DFT results

| Compound | System | Functional | Remark | 0 K thermochemical threshold energy [eV] |
|---|---|---|---|---|
| gas-phase dissociative electron attachment e⁻ + SbMe2 → SbMe⁻ + CH3 | - | CCSD(T)//ωB97X-D3(BJ) | not checked against measurements | 1.21 |
| the gas-phase ion-pair formation e⁻ + SnO → Sn⁺ + O⁻ + e⁻ | - | PBE0-D3(BJ)//ωB97X-D3(BJ) | not checked against measurements | 10.93 |
| gas-phase ion-pair formation e⁻ + ZnMe(iPr) → Zn(iPr)⁺ + CH3⁻ + e⁻ | - | B2GP-PLYP-D3(BJ)//ωB97X-D3(BJ) | not checked against measurements | 9.66 |
| gas-phase dissociative electron attachment e⁻ + Hacnac → CH3NHC(CH2)CHC(O)CH3⁻ + H | parent molecule: 4-methylamino-3-penten-2-one | PBE0-D3(BJ)//ωB97X-D3(BJ) | not checked against measurements | 2.02 |
| gas-phase dissociative electron attachment e⁻ + InMe2(NH2) → InMe2⁻ + NH2 | - | r2SCAN-D4//ωB97X-D3(BJ) | not checked against measurements | 1.88 |
| gas-phase dissociative ionization e⁻ + TaCl(OEt) → TaCl⁺ + OEt + 2 e⁻ | - | r2SCAN-D4//ωB97X-D3(BJ) | not checked against measurements; a ground state's spin is unsure; a structure keeps a stray imaginary mode | 12.72 |
| electron-induced breakup of a free Pd(OH) molecule into atomic palladium, the OH⁺ cation and 2 outgoing electrons | - | ωB97M-V//ωB97X-D3(BJ) | not checked against measurements | 15.15 |
| electron-impact cracking of Sc(SH)₂ gas to Sc(SH)⁺ + SH + 2e⁻ | - | CCSD(T)//ωB97X-D3(BJ) | not checked against measurements | 10.34 |
| gas-phase dissociative ionization e⁻ + MgMe(OH) → Mg(OH)⁺ + CH3 + 2 e⁻ | - | ωB97M-V//ωB97X-D3(BJ) | not checked against measurements | 10.17 |
| electron-impact cracking of Pd(O₂CH)₂ gas to Pd(O₂CH)⁺ + O₂CH + 2e⁻ | - | PBE0-D3(BJ)//ωB97X-D3(BJ) | not checked against measurements | 12.29 |
| gas-phase dissociative electron attachment e⁻ + AlMe(Me-amd) → Al(Me-amd) + CH3⁻ | Me-amd: N,N'-dimethylacetamidinato | r2SCAN-D4//ωB97X-D3(BJ) | not checked against measurements | 2.29 |
| gas-phase dissociative ionization e⁻ + AlCl(NEt2) → Al(NEt2) + Cl⁺ + 2 e⁻ | - | r2SCAN-D4//ωB97X-D3(BJ) | not checked against measurements | 16.67 |
| gas-phase reaction e + SnCl(OH) → OH⁺ + SnCl + 2e | - | ωB97M-V//ωB97X-D3(BJ) | not checked against measurements | 16.95 |
| gas-phase dissociative electron attachment e⁻ + CH2NHMe → CH3NHCH + H⁻ | parent molecule: methylaminomethyl radical | PBE0-D3(BJ)//ωB97X-D3(BJ) | not checked against measurements | 2.55 |
| the gas-phase dissociative electron attachment e⁻ + c-C4H7F → C4H6F (SMILES F[C]1CCC1) + H⁻ | parent molecule: fluorocyclobutane | r2SCAN-D4//ωB97X-D3(BJ) | not checked against measurements | 3.28 |
| the gas-phase dissociative ionization e⁻ + BH(OEt) → B(OEt)⁺ + H + 2 e⁻ | - | ωB97M-V//ωB97X-D3(BJ) | not checked against measurements | 11.07 |
| gas-phase dissociative electron attachment e⁻ + Co(CO)2(NO)(NCMe) → Co(CO)2(NCMe)⁻ + NO | NCMe: acetonitrile | PBE0-D3(BJ)//ωB97X-D3(BJ) | not checked against measurements; the double hybrid and the other functionals disagree | 1.31 |
| gas-phase ion-pair formation e⁻ + c-C2H4O → C2H3O⁺ (SMILES [CH]1CO1) + H⁻ + e⁻ | parent molecule: ethylene oxide | ωB97M-V//ωB97X-D3(BJ) | not checked against measurements | 11.14 |
| gas-phase dissociative electron attachment e⁻ + AlMe(NH2)2 → Al(NH2)2 + CH3⁻ | - | CCSD(T)//ωB97X-D3(BJ) | not checked against measurements | 3.57 |
| electron-impact cracking of HfCl₂(NH₂) gas to HfCl₂⁺ + NH₂ + 2e⁻ | - | PBE0-D3(BJ)//ωB97X-D3(BJ) | not checked against measurements | 11.97 |
| NiH + O⁺ + 2e⁻ channel in the electron ionization of gas-phase Ni(O)H | - | ωB97M-V//ωB97X-D3(BJ) | not checked against measurements; a ground state's spin is unsure | 16.64 |
| dissociative electron capture by WO₂(NH₂)₂ in the gas phase giving WO₂(NH₂) + NH₂⁻ | - | PBE0-D3(BJ)//ωB97X-D3(BJ) | not checked against measurements | 3.74 |
| the gas-phase dissociative ionization e⁻ + SiH2FBr → SiHFBr + H⁺ + 2 e⁻ | - | CCSD(T)//ωB97X-D3(BJ) | not checked against measurements | 17.57 |
| gas-phase dissociative electron attachment e⁻ + HfCpF2 → HfF2 + Cp⁻ | - | CCSD(T)//ωB97X-D3(BJ) | not checked against measurements; the spin-orbit correction may lower a closed shell slightly too much | 2.38 |